Calculations on SnSi4Ge5 [I-4m2] (-1.5% biaxial strain in the (001) plane) with GFN1-xTB (tight binding) (remark: doubtful: the gap is so narrow that the bands may be inverted) yield a direction-averaged hole mass m_h (harmonic mean) of 0.154 m₀. Calculations on AlScGaInS₆ [R3] with PBEsol (remark: doubtful) yield a direction-averaged hole mass m_h (harmonic mean) of 0.915 m₀.